Simulation summary

Al1 As1 B1 Sb1 (R3m) / r2SCAN+rVV10 / cell volume per atom 19.1 A^3/atom
Co9 Ta2 W1 (R3m), under uniaxial strain of +1.5% in the [0001] direction / MACE-MPA-0 (machine-learned potential) / cell volume per atom 12.1 A^3/atom
Cu2 O5 Zn3 (Imm2) / SevenNet-l3i5 (machine-learned potential) / cell volume per atom 12.1 A^3/atom
Ge1 Si5 (P3m1), pressure: 1 GPa / PET-MAD-S 1.6 (machine-learned potential) / cell volume per atom 20.3 A^3/atom